Simulation summary

1. 2L SnS2 with antiparallel AbC-AcB stacking order, bottom-up stacking notation, uppercase anions, clamped-ion calculation with symmetric dual-gate doping and 300 K carriers: rev-vdW-DF2 with spin-orbit coupling (remark: not checked against measurements; rough if the carriers fill a light pocket) E_F relative to the VBM (p_s = 3×10¹³ cm⁻²) 20 meV, E_F relative to the VBM (p_s = 1×10¹³ cm⁻²) 50 meV, E_F relative to the VBM (p_s = 0.3×10¹³ cm⁻²) 82 meV, Fermi energy measured from the conduction band edge at a sheet electron density of 0.3×10¹³ cm⁻² -39 meV, Fermi energy measured from the conduction band edge at a sheet electron density of 1×10¹³ cm⁻² 0 meV, Fermi energy measured from the conduction band edge at a sheet electron density of 3×10¹³ cm⁻² 53 meV
2. 4L WS2 (AbA/BcB/AbA/BcB), bottom-up stacking notation, uppercase anions, clamped-ion calculation with symmetric dual-gate doping and 300 K carriers: rev-vdW-DF2 with spin-orbit coupling (remark: not checked against measurements; rough if the carriers fill a light pocket) E_F relative to the VBM (p_s = 3×10¹³ cm⁻²) -93 meV, E_F relative to the VBM (p_s = 1×10¹³ cm⁻²) -24 meV, E_F relative to the VBM (p_s = 0.3×10¹³ cm⁻²) 20 meV, Fermi energy measured from the conduction band edge at a sheet electron density of 0.3×10¹³ cm⁻² -49 meV, Fermi energy measured from the conduction band edge at a sheet electron density of 1×10¹³ cm⁻² -13 meV, Fermi energy measured from the conduction band edge at a sheet electron density of 3×10¹³ cm⁻² 29 meV
3. a bilayer of α-In2Se3 (fourfold side up) on α-In2Se3 (fourfold side down) in AbBcA BaCcB stacking, sites lettered from the bottom, anions in capitals, doped by two symmetric gates, carriers at 300 K, atoms held fixed: LDA (remark: not checked against measurements; rough if the carriers fill a light pocket) E_F relative to the VBM (p_s = 3×10¹³ cm⁻²) 34 meV, E_F relative to the VBM (p_s = 1×10¹³ cm⁻²) 66 meV, E_F relative to the VBM (p_s = 0.3×10¹³ cm⁻²) 98 meV, Fermi energy measured from the conduction band edge at a sheet electron density of 0.3×10¹³ cm⁻² 74 meV, Fermi energy measured from the conduction band edge at a sheet electron density of 1×10¹³ cm⁻² 155 meV, Fermi energy measured from the conduction band edge at a sheet electron density of 3×10¹³ cm⁻² 395 meV
4. 2L PtS2 with antiparallel AbC-AcB stacking order, bottom-up stacking notation, uppercase anions, clamped-ion calculation with symmetric dual-gate doping and 300 K carriers: rev-vdW-DF2 (remark: not checked against measurements; rough if the carriers fill a light pocket) E_F relative to the VBM (p_s = 3×10¹³ cm⁻²) 23 meV, E_F relative to the VBM (p_s = 1×10¹³ cm⁻²) 56 meV, E_F relative to the VBM (p_s = 0.3×10¹³ cm⁻²) 88 meV, Fermi energy measured from the conduction band edge at a sheet electron density of 0.3×10¹³ cm⁻² -60 meV, Fermi energy measured from the conduction band edge at a sheet electron density of 1×10¹³ cm⁻² -25 meV, Fermi energy measured from the conduction band edge at a sheet electron density of 3×10¹³ cm⁻² 14 meV
5. antiparallel MoSe2-on-WSe2 heterobilayer with AbA CbC stacking, stacking written from the bottom layer up, anion sites capitalized, lattice mismatch fully accommodated by strain, field-effect doping with two symmetric gates, 300 K electronic temperature, no relaxation upon doping: LDA (remark: not checked against measurements; rough if the carriers fill a light pocket) E_F relative to the VBM (p_s = 3×10¹³ cm⁻²) -27 meV, E_F relative to the VBM (p_s = 1×10¹³ cm⁻²) 16 meV, E_F relative to the VBM (p_s = 0.3×10¹³ cm⁻²) 52 meV, Fermi energy measured from the conduction band edge at a sheet electron density of 0.3×10¹³ cm⁻² -70 meV, Fermi energy measured from the conduction band edge at a sheet electron density of 1×10¹³ cm⁻² -36 meV, Fermi energy measured from the conduction band edge at a sheet electron density of 3×10¹³ cm⁻² -2 meV
6. 3-layer stack of H-MoTe2 in AbA BcB CaC stacking, bottom-up stacking notation, uppercase anions, clamped-ion calculation with symmetric dual-gate doping and 300 K carriers: rev-vdW-DF2 with spin-orbit coupling (remark: not checked against measurements; rough if the carriers fill a light pocket) E_F relative to the VBM (p_s = 3×10¹³ cm⁻²) -34 meV, E_F relative to the VBM (p_s = 1×10¹³ cm⁻²) 0 meV, E_F relative to the VBM (p_s = 0.3×10¹³ cm⁻²) 31 meV, Fermi energy measured from the conduction band edge at a sheet electron density of 0.3×10¹³ cm⁻² -66 meV, Fermi energy measured from the conduction band edge at a sheet electron density of 1×10¹³ cm⁻² -33 meV, Fermi energy measured from the conduction band edge at a sheet electron density of 3×10¹³ cm⁻² 2 meV
7. AbA BcB AbA polytype of 3-layer MoS2, bottom-up stacking notation, uppercase anions, clamped-ion calculation with symmetric dual-gate doping and 300 K carriers: LDA (remark: not checked against measurements; rough if the carriers fill a light pocket) E_F relative to the VBM (p_s = 3×10¹³ cm⁻²) -92 meV, E_F relative to the VBM (p_s = 1×10¹³ cm⁻²) -20 meV, E_F relative to the VBM (p_s = 0.3×10¹³ cm⁻²) 23 meV, Fermi energy measured from the conduction band edge at a sheet electron density of 0.3×10¹³ cm⁻² -72 meV, Fermi energy measured from the conduction band edge at a sheet electron density of 1×10¹³ cm⁻² -39 meV, Fermi energy measured from the conduction band edge at a sheet electron density of 3×10¹³ cm⁻² -5 meV
8. 4-layer stack of BN in Ab Bc Ca Ab stacking, bottom-up stacking notation, uppercase anions, clamped-ion calculation with symmetric dual-gate doping and 300 K carriers: LDA (remark: not checked against measurements; rough if the carriers fill a light pocket) E_F relative to the VBM (p_s = 3×10¹³ cm⁻²) -1 meV, E_F relative to the VBM (p_s = 1×10¹³ cm⁻²) 26 meV, E_F relative to the VBM (p_s = 0.3×10¹³ cm⁻²) 54 meV
9. 2L PtSe2 with antiparallel AbC-AcB stacking order, bottom-up stacking notation, uppercase anions, clamped-ion calculation with symmetric dual-gate doping and 300 K carriers: rev-vdW-DF2 (remark: not checked against measurements; rough if the carriers fill a light pocket) E_F relative to the VBM (p_s = 3×10¹³ cm⁻²) 12 meV, E_F relative to the VBM (p_s = 1×10¹³ cm⁻²) 47 meV, E_F relative to the VBM (p_s = 0.3×10¹³ cm⁻²) 80 meV, Fermi energy measured from the conduction band edge at a sheet electron density of 0.3×10¹³ cm⁻² -48 meV, Fermi energy measured from the conduction band edge at a sheet electron density of 1×10¹³ cm⁻² -10 meV, Fermi energy measured from the conduction band edge at a sheet electron density of 3×10¹³ cm⁻² 39 meV
10. AbA/BcB/CaC-stacked 3-layer MoSe2, bottom-up stacking notation, uppercase anions, clamped-ion calculation with symmetric dual-gate doping and 300 K carriers: rev-vdW-DF2 (remark: not checked against measurements; rough if the carriers fill a light pocket) E_F relative to the VBM (p_s = 3×10¹³ cm⁻²) -63 meV, E_F relative to the VBM (p_s = 1×10¹³ cm⁻²) -7 meV, E_F relative to the VBM (p_s = 0.3×10¹³ cm⁻²) 33 meV, Fermi energy measured from the conduction band edge at a sheet electron density of 0.3×10¹³ cm⁻² -70 meV, Fermi energy measured from the conduction band edge at a sheet electron density of 1×10¹³ cm⁻² -36 meV, Fermi energy measured from the conduction band edge at a sheet electron density of 3×10¹³ cm⁻² -2 meV
11. parallel-stacked bilayer InSe in the AbbA BccB configuration, bottom-up stacking notation, uppercase anions, clamped-ion calculation with symmetric dual-gate doping and 300 K carriers: rev-vdW-DF2 (remark: not checked against measurements; rough if the carriers fill a light pocket) E_F relative to the VBM (p_s = 3×10¹³ cm⁻²) 22 meV, E_F relative to the VBM (p_s = 1×10¹³ cm⁻²) 55 meV, E_F relative to the VBM (p_s = 0.3×10¹³ cm⁻²) 88 meV, Fermi energy measured from the conduction band edge at a sheet electron density of 0.3×10¹³ cm⁻² 58 meV, Fermi energy measured from the conduction band edge at a sheet electron density of 1×10¹³ cm⁻² 135 meV, Fermi energy measured from the conduction band edge at a sheet electron density of 3×10¹³ cm⁻² 380 meV
12. a 4-layer stack of WSe2 in AbA BcB AbA BcB stacking, sites lettered from the bottom, anions in capitals, doped by two symmetric gates, carriers at 300 K, atoms held fixed: LDA (remark: not checked against measurements; rough if the carriers fill a light pocket) E_F relative to the VBM (p_s = 3×10¹³ cm⁻²) -70 meV, E_F relative to the VBM (p_s = 1×10¹³ cm⁻²) -15 meV, E_F relative to the VBM (p_s = 0.3×10¹³ cm⁻²) 26 meV, Fermi energy measured from the conduction band edge at a sheet electron density of 0.3×10¹³ cm⁻² -62 meV, Fermi energy measured from the conduction band edge at a sheet electron density of 1×10¹³ cm⁻² -28 meV, Fermi energy measured from the conduction band edge at a sheet electron density of 3×10¹³ cm⁻² 8 meV
13. a parallel bilayer of GaS in AbbA BccB stacking, sites lettered from the bottom, anions in capitals, doped by two symmetric gates, carriers at 300 K, atoms held fixed: LDA (remark: not checked against measurements; rough if the carriers fill a light pocket) E_F relative to the VBM (p_s = 3×10¹³ cm⁻²) 32 meV, E_F relative to the VBM (p_s = 1×10¹³ cm⁻²) 64 meV, E_F relative to the VBM (p_s = 0.3×10¹³ cm⁻²) 97 meV, Fermi energy measured from the conduction band edge at a sheet electron density of 0.3×10¹³ cm⁻² -61 meV, Fermi energy measured from the conduction band edge at a sheet electron density of 1×10¹³ cm⁻² -26 meV, Fermi energy measured from the conduction band edge at a sheet electron density of 3×10¹³ cm⁻² 15 meV
14. an antiparallel bilayer of ZrSe2 in AbC AcB stacking, sites lettered from the bottom, anions in capitals, doped by two symmetric gates, carriers at 300 K, atoms held fixed: rev-vdW-DF2 with spin-orbit coupling (remark: not checked against measurements; rough if the carriers fill a light pocket) E_F relative to the VBM (p_s = 3×10¹³ cm⁻²) -219 meV, E_F relative to the VBM (p_s = 1×10¹³ cm⁻²) -114 meV, E_F relative to the VBM (p_s = 0.3×10¹³ cm⁻²) -42 meV, Fermi energy measured from the conduction band edge at a sheet electron density of 0.3×10¹³ cm⁻² -53 meV, Fermi energy measured from the conduction band edge at a sheet electron density of 1×10¹³ cm⁻² -22 meV, Fermi energy measured from the conduction band edge at a sheet electron density of 3×10¹³ cm⁻² 11 meV
15. parallel-stacked WS2-on-MoS2 heterobilayer in the AbA CaC configuration, stacking written from the bottom layer up, anion sites capitalized, lattice mismatch fully accommodated by strain, field-effect doping with two symmetric gates, 300 K electronic temperature, no relaxation upon doping: rev-vdW-DF2 with spin-orbit coupling (remark: not checked against measurements; rough if the carriers fill a light pocket) E_F relative to the VBM (p_s = 3×10¹³ cm⁻²) -69 meV, E_F relative to the VBM (p_s = 1×10¹³ cm⁻²) -9 meV, E_F relative to the VBM (p_s = 0.3×10¹³ cm⁻²) 31 meV, Fermi energy measured from the conduction band edge at a sheet electron density of 0.3×10¹³ cm⁻² -53 meV, Fermi energy measured from the conduction band edge at a sheet electron density of 1×10¹³ cm⁻² -27 meV, Fermi energy measured from the conduction band edge at a sheet electron density of 3×10¹³ cm⁻² 8 meV
16. 2L SnSe2 with antiparallel AbC-AcB stacking order, bottom-up stacking notation, uppercase anions, clamped-ion calculation with symmetric dual-gate doping and 300 K carriers: rev-vdW-DF2 (remark: not checked against measurements; rough if the carriers fill a light pocket) E_F relative to the VBM (p_s = 3×10¹³ cm⁻²) 1 meV, E_F relative to the VBM (p_s = 1×10¹³ cm⁻²) 37 meV, E_F relative to the VBM (p_s = 0.3×10¹³ cm⁻²) 70 meV, Fermi energy measured from the conduction band edge at a sheet electron density of 0.3×10¹³ cm⁻² -36 meV, Fermi energy measured from the conduction band edge at a sheet electron density of 1×10¹³ cm⁻² 5 meV, Fermi energy measured from the conduction band edge at a sheet electron density of 3×10¹³ cm⁻² 63 meV
17. double-layer WSi2N4 with no interlayer rotation and AbBcBbA BcCaCcB stacking order, bottom-up stacking notation, uppercase anions, clamped-ion calculation with symmetric dual-gate doping and 300 K carriers: rev-vdW-DF2 (remark: not checked against measurements; rough if the carriers fill a light pocket) E_F relative to the VBM (p_s = 3×10¹³ cm⁻²) -57 meV, E_F relative to the VBM (p_s = 1×10¹³ cm⁻²) -6 meV, E_F relative to the VBM (p_s = 0.3×10¹³ cm⁻²) 34 meV, Fermi energy measured from the conduction band edge at a sheet electron density of 0.3×10¹³ cm⁻² -19 meV, Fermi energy measured from the conduction band edge at a sheet electron density of 1×10¹³ cm⁻² 17 meV, Fermi energy measured from the conduction band edge at a sheet electron density of 3×10¹³ cm⁻² 56 meV
18. a bilayer of α-In2Se3-type In2S3 (fourfold side down) on α-In2Se3-type In2S3 (fourfold side up) in AcBbA BcCaB stacking, sites lettered from the bottom, anions in capitals, doped by two symmetric gates, carriers at 300 K, atoms held fixed: LDA (remark: not checked against measurements; rough if the carriers fill a light pocket) E_F relative to the VBM (p_s = 3×10¹³ cm⁻²) 39 meV, E_F relative to the VBM (p_s = 1×10¹³ cm⁻²) 68 meV, E_F relative to the VBM (p_s = 0.3×10¹³ cm⁻²) 99 meV, Fermi energy measured from the conduction band edge at a sheet electron density of 0.3×10¹³ cm⁻² 34 meV, Fermi energy measured from the conduction band edge at a sheet electron density of 1×10¹³ cm⁻² 104 meV, Fermi energy measured from the conduction band edge at a sheet electron density of 3×10¹³ cm⁻² 310 meV
19. 2L HfSe2 with antiparallel AbC-AcB stacking order, bottom-up stacking notation, uppercase anions, clamped-ion calculation with symmetric dual-gate doping and 300 K carriers: rev-vdW-DF2 with spin-orbit coupling (remark: not checked against measurements; rough if the carriers fill a light pocket) E_F relative to the VBM (p_s = 3×10¹³ cm⁻²) -217 meV, E_F relative to the VBM (p_s = 1×10¹³ cm⁻²) -114 meV, E_F relative to the VBM (p_s = 0.3×10¹³ cm⁻²) -40 meV, Fermi energy measured from the conduction band edge at a sheet electron density of 0.3×10¹³ cm⁻² -56 meV, Fermi energy measured from the conduction band edge at a sheet electron density of 1×10¹³ cm⁻² -25 meV, Fermi energy measured from the conduction band edge at a sheet electron density of 3×10¹³ cm⁻² 9 meV